First-principles data

We ran rev-vdW-DF2 on the reaction Rh(acac)(CO)2* → Rh(CH3C(O)CHC(CH2)O)(CO)2* + H* on Rh(211) precovered with 7.9 NH per nm² (1.78 nm² cell, acac: acetylacetonate) and found that its C-H distance in the transition state (breaking bond) is 1.68 Å, its magnitude of the transition state's imaginary frequency (rigid slab) is 964 cm-1, its net Bader charge on the adsorbate in the transition state is -0.84 e and its zero-point correction to the forward barrier is -0.17 eV.